Computed values

formula; space group; method; theoretical band gap [eV]
Sn2CaSr5Se4S4; Cm; HSE; 0.95
ZnGaPS; P3m1; r²SCAN; 1.45
BeGeP2; I-42d; r²SCAN; 1.14
Os6CaSi4; P-6m2; r²SCAN; 0.00